Hf4CoAg (P4/mmm), Cd substituting for Ag, 1 in 4 by DFT-r2SCAN => unit-cell parameter a 3.180 Å, lattice parameter c 11.44 Å, average distance from the dopant site to its 12 nearest neighbors 3.089 Å, relative change in volume per atom 0.836 %
Hg5ZnSeTe5 (P1), Br substituting for Te (site 2 of 5), 1 in 15 by DFT-r2SCAN => unit-cell parameter a 4.551 Å, cell length b 9.081 Å, lattice parameter c 10.25 Å, average distance from the dopant site to its 4 nearest neighbors 3.032 Å, relative change in volume per atom 0.375 %
InGaPAs (Cm, #8) by DFT-r2SCAN => unit-cell parameter a 13.61 Å, cell length b 4.091 Å, lattice parameter c 7.081 Å, interaxial angle β in the conventional cell 100.0 °
double perovskite MgLa2GeO6, hydrogen on the oxygen site, site fraction 1/18 by DFT-r2SCAN => unit-cell parameter a 5.540 Å, lattice parameter c 13.46 Å, average distance from the dopant site to its 2 nearest neighbors 2.029 Å, relative change in volume per atom 1.326 %
Bi2Ge3O9 (P63/m, #176), titanium on the germanium site, site fraction 1/6 by r2SCAN+rVV10 => unit-cell parameter a 6.992 Å, lattice parameter c 9.864 Å, average distance from the dopant site to its 4 nearest neighbors 1.806 Å, relative change in volume per atom 1.468 %
TiPtPdAu (I-4m2) by DFT-r2SCAN => unit-cell parameter a 3.976 Å, lattice parameter c 7.838 Å, density ρ 14.64 g/cc, average distance from each atom to its closest neighbor 2.792 Å, minimum interatomic distance 2.792 Å
YGa3Al2N6 (P2) by DFT-r2SCAN => unit-cell parameter a 4.562 Å, cell length b 4.602 Å, lattice parameter c 7.261 Å, density ρ 5.003 g/cc, average distance from each atom to its closest neighbor 1.950 Å, average distance d_avg from Y to the 4 nearest atoms 2.189 Å
Ir2Si (Fm-3m, #225) by DFT-r2SCAN => unit-cell parameter a 5.610 Å
Si8C7Ge (F-43m, #216), phosphorus on the carbon site (site 2 of 2), site fraction 1/28 by DFT-r2SCAN => unit-cell parameter a 9.076 Å, average distance from the dopant site to its 4 nearest neighbors 2.219 Å, relative change in volume per atom 1.605 %
B3 BeTe, ruthenium on the beryllium site, site fraction 1/27 by DFT-r2SCAN => unit-cell parameter a 5.674 Å, average distance from the dopant site to its 4 nearest neighbors 2.587 Å, relative change in volume per atom 0.803 %
Nb2TiMoC4 (I-4m2, #119), iron on the molybdenum site, site fraction 1/4 by DFT-r2SCAN => unit-cell parameter a 4.412 Å, lattice parameter c 8.811 Å, average distance from the dopant site to its 6 nearest neighbors 2.208 Å, relative change in volume per atom -0.145 %
Li6AsBi (Amm2, #38) by DFT-PBEsol => unit-cell parameter a 8.091 Å, cell length b 4.554 Å, lattice parameter c 7.877 Å, density ρ 3.725 g/cc, average distance from each atom to its closest neighbor 2.597 Å, average distance d_avg from Bi to the 11 nearest atoms 2.853 Å
Mg5Zn3O8 (Pm) by DFT-r2SCAN => unit-cell parameter a 5.176 Å, cell length b 2.991 Å, lattice parameter c 9.910 Å
PdZn5 (P-62m) by DFT-r2SCAN => unit-cell parameter a 4.737 Å, lattice parameter c 4.298 Å
ZrAuGe2 (C2/m, #12), mercury on the gold site, site fraction 1/8 by DFT-r2SCAN => unit-cell parameter a 5.525 Å, cell length b 5.526 Å, lattice parameter c 9.952 Å, average distance from the dopant site to its 8 nearest neighbors 2.813 Å, relative change in volume per atom 0.714 %
Sr5Cu3 (Fmmm, #69), manganese on the copper site (8-fold site), site fraction 1/12 by DFT-r2SCAN => unit-cell parameter a 11.62 Å, cell length b 11.60 Å, lattice parameter c 15.92 Å, average distance from the dopant site to its 8 nearest neighbors 3.581 Å, relative change in volume per atom 1.561 %
La2Cu4Ge3As (P4mm), Si substituting for Ge (site 1 of 3), 1 in 9 by DFT-r2SCAN => unit-cell parameter a 4.215 Å, lattice parameter c 10.15 Å, average distance from the dopant site to its 5 nearest neighbors 2.395 Å, relative change in volume per atom -0.497 %
CuZn15 (P-6m2, #187), tin on the zinc site (site 1 of 5), site fraction 1/45 by DFT-r2SCAN => unit-cell parameter a 5.350 Å, lattice parameter c 9.153 Å, average distance from the dopant site to its 12 nearest neighbors 2.850 Å, relative change in volume per atom 2.715 %
NdTlMo2O8 (P4/nnc, #126), vanadium on the molybdenum site, site fraction 1/4 by DFT-PBEsol => unit-cell parameter a 6.180 Å, lattice parameter c 9.354 Å, average distance from the dopant site to its 4 nearest neighbors 1.720 Å, relative change in volume per atom -3.740 %
CrRhPtPd (P4mm, #99), manganese on the chromium site, site fraction 1/8 by DFT-PBEsol => unit-cell parameter a 2.682 Å, lattice parameter c 7.608 Å, average distance from the dopant site to its 12 nearest neighbors 2.620 Å, relative change in volume per atom 0.100 %
Sr2CaPt4Ga3 (C222, #21), gold on the platinum site (site 3 of 3), site fraction 1/12 by DFT-PBEsol => unit-cell parameter a 6.174 Å, cell length b 5.979 Å, lattice parameter c 11.25 Å, average distance from the dopant site to its 5 nearest neighbors 2.884 Å, relative change in volume per atom 1.446 %
CsRbCa2Bi2 (P4mm, #99) by DFT-HSE06 => unit-cell parameter a 5.496 Å, lattice parameter c 8.860 Å, density ρ 4.445 g/cc, average distance from each atom to its closest neighbor 3.471 Å, average distance d_avg from Rb to the 14 nearest atoms 4.333 Å
Ba2Zn (I4/mmm, #139) by DFT-r2SCAN => unit-cell parameter a 4.151 Å, lattice parameter c 15.24 Å, density ρ 4.300 g/cc, average distance from each atom to its closest neighbor 3.501 Å, minimum interatomic distance 3.501 Å
Nb3Se4 (P63/m), Rh substituting for Nb, 16.7% Rh by DFT-r2SCAN => unit-cell parameter a 10.12 Å, lattice parameter c 3.490 Å, average distance from the dopant site to its 8 nearest neighbors 2.693 Å, relative change in volume per atom -0.850 %